Calculated properties

[ωB97M(2)//PBE0-D3(BJ)] the gas-phase reaction LaCp2(OiPr) → LaCp2 + OiPr (remark: not checked against measurements): DH_298 (bond dissociation enthalpy) = 477.6 kJ mol⁻¹